First-principles data

NaKCs2OAt2 (space group Immm); GGA-PBEsol; formation energy: -1.31 eV atom⁻¹
Sr2CaIn3Bi6 (space group C2/m); SOGGA11; formation energy: -0.47 eV atom⁻¹
In4Au3 (space group Cmmm); GGA-PBEsol; formation energy: -0.15 eV atom⁻¹
PtAu2In (space group I-4m2); SevenNet-0 (machine-learned potential); formation energy: -0.21 eV atom⁻¹